Computed values

[r2SCAN] Y₂V₄Zn₃N₃ (C2/c): magnetization M = 0.00 μB/atom
[r2SCAN] PdPtSn (P6₃/mmc), 119Sn nuclear gamma resonance (NGR) spectrum: Sn Mössbauer isomer shift with respect to CaSnO₃ or SnO₂ = 1.40 mm/s, quadrupole splitting ΔEQ of Sn = -1.23 mm/s, Sn-site Vzz = 14.8 ×10²¹ V/m², tin electric field gradient (EFG) asymmetry parameter = 0.00
[r²SCAN+rVV10] C₂₆H₃₂Cl₂N₄NiO₂ (P1̄): E_f = -0.21 eV/atom
[HSE06] AgBIF4 (C2/m): calculated Eg (direct) = 1.35 eV, calculated SOC-corrected band gap = 0.69 eV, calculated SOC-corrected minimum direct gap = 1.18 eV
[r2SCAN] Bi₃InO₇ (C222₁): electron occupation of the 6s subshell per bismuth atom = 1.6, occupied Bi 6s band center relative to the valence band maximum = -9.05 eV, electron occupation of the 6p subshell per bismuth atom = 1.3, occupied Bi 6p band center relative to the valence band maximum = -4.43 eV, electron occupation of the 5s subshell per indium atom = 0.5, occupied In 5s band center relative to the valence band maximum = -5.48 eV
[r²SCAN + spin-orbit coupling] Rb₄Ca₃Cl₁₀ (I4/mmm): spin splitting ΔEVB = 0.00 meV, valence-band spin-splitting constant = 0.00 eV Å, conduction band spin-splitting energy = 0.00 meV, conduction-band spin-splitting coefficient α = 0.00 eV Å
[r2SCAN] Lu₂Te₄O₁₁ (C2/c): effective electron mass in the b direction = 2.0 mₑ, electron effective mass in a direction tilted 2 degrees from the c axis = 2.1 mₑ, me* at 2° from the (100) plane normal = 3.8 mₑ
[r2SCAN] PdAsS (P2₁3): Pd 4d PDOS at EF (states/eV/Pd atom) = 0.56, As 4s PDOS at EF (states/eV/As atom) = 0.12, As 4p PDOS at EF (states/eV/As atom) = 0.23, S 3p PDOS at EF (states/eV/S atom) = 0.46
[r²SCAN+rVV10] BaAuSb (P6₃/mmc): absorption cross section per unit volume of a small sphere in water from 400 to 700 nm = 15 μm²/μm³, absorption cross section per unit volume of a small sphere in water from 700 to 1350 nm = 2.1 μm²/μm³
[r2SCAN] Ti₂V₂C₃ (C2/m): unscreened free-carrier plasma energy ħω_p = 3.18 eV, minimum Drude plasma frequency over polarization directions = 2.76 eV, first (lowest) plasmon energy = 12.73 eV, solar absorptance of an opaque sample = 45 %, visible transmittance T_vis at a film thickness of 10 nm = 26 %, hyperbolic bandwidth = 0.00 eV
[r2SCAN] Y₃Cu₄Ge₂Si₂ (Immm): stiffness coefficient c11 = 213 GPa, stiffness coefficient c12 = 71.2 GPa, stiffness coefficient c13 = 54.0 GPa, stiffness coefficient c22 = 193 GPa, stiffness coefficient c23 = 50.7 GPa, stiffness coefficient c33 = 224 GPa
[r2SCAN] La₂Ir₃CuAs₄ (P4̄m2): lightness (L*) = 67, CIELAB a* = 5, CIE b* = -3, chroma in the CIE L*a*b* colour space = 6
[r²SCAN+rVV10 shifted to the HSE06 gap] C₁₄H₈F₁₆I₂N₂ (P1̄): RI at 589 nm (vibration direction 40° from a) = 1.54, refractive index n for 589 nm light polarised at 21° to the c axis = 1.55, 589 nm refractive index along an indicatrix axis inclined at 30° to b = 1.74
[r2SCAN] Lu₃IrO₇ (P2₁/m): magnetization M = 0.00 μB/atom
[r²SCAN+U] LiMnVF6 (P321): average on-site plus induced spin moment μs per Mn = 5 Bohr magnetons, average on-site plus induced spin moment μs per V = 2 Bohr magnetons
[r²SCAN+rVV10] LiTlTcBr₆ (P3̄1c): Br quadrupolar coupling magnitude = 243 MHz, highest nuclear quadrupole resonance frequency of bromine = 123 MHz
[r²SCAN+U] Cs2MnSnO4 (I-4): me* = 0.42 mₑ
[r2SCAN] TaMoZn₄ (F4̄3m): Drude plasma frequency = 3.45 eV, vF,rms = 3.96 ×10⁵ m/s, λ × ρ0 = 18.1 ×10⁻¹⁶ Ω m²
[r2SCAN] AgAuSn (R3̄m): hyperbolic bandwidth = 0.00 eV, average interband contribution to Im(ε) in the 800–2500 nm range = 39
[r2SCAN] YRu (P6₃/mmc): volume per atom = 23.0 Å3/atom
[HSE06] Ce₄O₃Cl₄ (Pmm2): calculated Eg (direct) = 1.54 eV
[r²SCAN+rVV10] La2SiAs (Cmcm): Im ε_inter at ħω = 0.5 eV = 15, Im ε_inter at ħω = 0.75 eV = 13, Im ε_inter at ħω = 1 eV = 14, Im ε_inter at ħω = 1.25 eV = 16, Im ε_inter at ħω = 1.5 eV = 11, Im ε_inter at ħω = 2 eV = 10
[r²SCAN+rVV10] K₂Na₂P₂S₆ (C2/m): electron occupation of the 3p subshell per potassium atom = 6.0, occupied K 3p band center relative to the valence band maximum = -13.13 eV, electron occupation of the 3p subshell per phosphorus atom = 2.9, electron occupation of the 3p subshell per sulfur atom = 4.8, occupied S 3p band center relative to the valence band maximum = -1.86 eV
[r2SCAN] La₂Ni₂Ga (P4/mbm): resistivity × MFP, worst axis = 17.6 ×10⁻¹⁶ Ω m²